Calculated properties

With rev-vdW-DF2, we obtain for the band of the bend of OH bonded to Si (mixed with the Si-O stretch of OH bonded to Si; the higher in wavenumber of 2 such; one mode per cell) at the reacting site before the step O-HfCl3* + MeNH2 → O-HfCl2(NHMe)* + HCl (earlier: HfCl4 binds at O-H and loses Cl as HCl) on SiO2(101) (α-cristobalite, 4.9 single silanols/nm²) (1.6 nm² per periodic cell) (remark: such values missed their lab check in r2SCAN+rVV10) a wave number (harmonic) of 895 cm-1.